DFT results

compound & symmetry & system & theory & remark & result \\
\hline
CaF2-type NiSi$_{2}$ & - & Sb on the Si site (SbSi) & PBEsol & not checked against measurements & change in defect formation energy at -1.5% volumetric strain under hydrostatic deformation 204 meV; change in defect formation energy at +1.5% volumetric strain under hydrostatic deformation -197 meV; formation energy relative to the unstrained crystal at -2% biaxial strain in the (001) plane 160 meV; formation energy relative to the unstrained crystal at +2% biaxial strain in the (001) plane -134 meV; formation energy relative to the unstrained crystal at -1% strain under [100] uniaxial stress 23 meV; formation energy relative to the unstrained crystal at +1% strain under [100] uniaxial stress -22 meV \\
monoclinic HfO$_{2}$ & P2$_{1}$/c, monoclinic & pair made of a vacant O site and F on the O site (VO–FO), charge-state-specific ground-state geometry & HSE06 & the supercell may bias an open shell's anisotropy; not checked against measurements & ΔE$_{f}$ (q = 0) at a hydrostatic volume change ΔV/V$_{0}$ = -1.5% -8 meV; ΔE$_{f}$ (q = 0) at a hydrostatic volume change ΔV/V$_{0}$ = +1.5% 5 meV; strain-induced shift in formation energy under -2% in-plane biaxial strain on (001), charge state q = 0 -10 meV; strain-induced shift in formation energy under +2% in-plane biaxial strain on (001), charge state q = 0 -77 meV; change in defect formation energy at -1% strain under uniaxial stress along [100], charge state 0 1 meV; change in defect formation energy at +1% strain under uniaxial stress along [100], charge state 0 -8 meV \\
diamond-cubic Ge & Fd-3m & P on Ge's site, in its lowest form at each charge & HSE06 & - & hydrostatic strain-induced shift in formation energy for charge state q = +1 at ΔV/V = -1.5%, with E$_{F}$ at the valence band maximum -26 meV; hydrostatic strain-induced shift in formation energy for charge state q = +1 at ΔV/V = +1.5%, with E$_{F}$ at the valence band maximum 25 meV; change in defect formation energy at -2% biaxial strain in the (001) plane for charge state +1, with the Fermi level at the VBM 52 meV; change in defect formation energy at +2% biaxial strain in the (001) plane for charge state +1, with the Fermi level at the VBM 217 meV; ΔE^f (q = +1, E$_{F}$ = E$_{v}$, σ ∥ [110], ε = -1%) 57 meV; ΔE^f (q = +1, E$_{F}$ = E$_{v}$, σ ∥ [110], ε = +1%) 54 meV \\
zinc-blende GaAs & F-43m & B on Ga's site, in its lowest form at each charge & HSE06 & - & ΔE$_{f}$ (q = 0) at a hydrostatic volume change ΔV/V$_{0}$ = -1.5% -156 meV; ΔE$_{f}$ (q = 0) at a hydrostatic volume change ΔV/V$_{0}$ = +1.5% 150 meV; strain-induced shift in formation energy under -2% in-plane biaxial strain on (001), charge state q = 0 -240 meV; strain-induced shift in formation energy under +2% in-plane biaxial strain on (001), charge state q = 0 230 meV; change in defect formation energy at -1% strain under uniaxial stress along [110], charge state 0 -58 meV; change in defect formation energy at +1% strain under uniaxial stress along [110], charge state 0 57 meV \\
4H-SiC & - & pair made of B on the Si site and B on the Si site (BSi–BSi), charge-state-specific ground-state geometry & HSE06 & the pair may not be bound; not checked against measurements & hydrostatic strain-induced shift in formation energy for charge state q = -2 at ΔV/V = -1.5%, with E$_{F}$ at the valence band maximum -270 meV; hydrostatic strain-induced shift in formation energy for charge state q = -2 at ΔV/V = +1.5%, with E$_{F}$ at the valence band maximum 257 meV; change in defect formation energy at -2% biaxial strain in the (001) plane for charge state -2, with the Fermi level at the VBM -856 meV; change in defect formation energy at +2% biaxial strain in the (001) plane for charge state -2, with the Fermi level at the VBM 402 meV; change in defect formation energy at -1% strain under uniaxial stress along [100] for charge state -2, most favorable orientation, Fermi level at the VBM -268 meV; change in defect formation energy at +1% strain under uniaxial stress along [100] for charge state -2, most favorable orientation, Fermi level at the VBM 47 meV \\
beta-Si$_{3}$N$_{4}$ & - & Ir on the Si site (IrSi), charge-state-specific ground-state geometry & HSE06 & the spin is unsure; the supercell may bias an open shell's anisotropy; not checked against measurements & hydrostatic strain-induced shift in formation energy for charge state q = -1 at ΔV/V = -1.5%, with E$_{F}$ at the valence band maximum 200 meV; hydrostatic strain-induced shift in formation energy for charge state q = -1 at ΔV/V = +1.5%, with E$_{F}$ at the valence band maximum -205 meV; change in defect formation energy at -2% biaxial strain in the (001) plane for charge state -1, with the Fermi level at the VBM 259 meV; change in defect formation energy at +2% biaxial strain in the (001) plane for charge state -1, with the Fermi level at the VBM -394 meV; change in defect formation energy at -1% strain under uniaxial stress along [100] for charge state -1, most favorable orientation, Fermi level at the VBM -54 meV; change in defect formation energy at +1% strain under uniaxial stress along [100] for charge state -1, most favorable orientation, Fermi level at the VBM -194 meV \\
hcp Co & - & substitutional Sb (SbCo) & RPBE & this method missed its lab check & change in defect formation energy at -1.5% volumetric strain under hydrostatic deformation 161 meV; change in defect formation energy at +1.5% volumetric strain under hydrostatic deformation -158 meV; formation energy relative to the unstrained crystal at -2% biaxial strain in the (001) plane 295 meV; formation energy relative to the unstrained crystal at +2% biaxial strain in the (001) plane -296 meV; formation energy relative to the unstrained crystal at -1% strain under [100] uniaxial stress 41 meV; formation energy relative to the unstrained crystal at +1% strain under [100] uniaxial stress -42 meV \\
α-Al$_{2}$O$_{3}$ & R$\bar{3}$c, rhombohedral & pair made of a vacant O site and C on the O site (VO–CO), charge-state-specific ground-state geometry & HSE06 & not checked against measurements & ΔE$_{f}$ (q = 0) at a hydrostatic volume change ΔV/V$_{0}$ = -1.5% 193 meV; ΔE$_{f}$ (q = 0) at a hydrostatic volume change ΔV/V$_{0}$ = +1.5% -201 meV; strain-induced shift in formation energy under -2% in-plane biaxial strain on (001), charge state q = 0 193 meV; strain-induced shift in formation energy under +2% in-plane biaxial strain on (001), charge state q = 0 -323 meV; E$_{form}$(ε = -1%) − E$_{form}$(ε = 0), uniaxial σ ∥ [100], q = 0, lowest-energy orientation -39 meV; E$_{form}$(ε = +1%) − E$_{form}$(ε = 0), uniaxial σ ∥ [100], q = 0, lowest-energy orientation -142 meV \\